formula; symmetry; system; method; remark; defect formation energy [eV]
CoPdO3; #148; neutral interstitial O, 40-atom cell, μ_i = μ_i(pure element); GGA-PBEsol; -; 2.34
PdAu4Ag5; #123; neutral Pd-on-Au antisite defect (site 2 of 2), 40-atom cell, μ_i = μ_i(pure element); OFR2; doubtful: it includes the strain energy of another functional's geometry; -0.11
Fe9O10; #2; neutral interstitial Fe, Fe-rich limit, 38-atom supercell; LDA; "not the ground state; doubtful: it includes the strain energy of another functional's geometry"; 0.36
NaBiHf2O6; #146; neutral interstitial H atom, 40-atom cell, μ_i = μ_i(pure element); r²SCAN; -; 1.58